Computed values

PBEsol run on HgMgS2 [Cm, no. 8] finished: mean electron effective mass = 0.16 electron masses